Simulation summary

| Formula | Case | Method | Remark | Gibbs free energy barrier at 25 °C (largest rise from the reactants or any preceding minimum) [kJ/mol] |
|---|---|---|---|---|
| aqueous oxidation of the Si-H bond of Si(OSiH3)3-H (a cluster model of silicon's native oxide) by H2O2 with H3O⁺ | 3 further explicit waters, etchant at 1 mol/L, its parts already together, an alternative to the lowest path found, one-step oxidation | r2SCAN-D4/SMD//B3LYP-D4 | this method missed its lab check | 88.0 |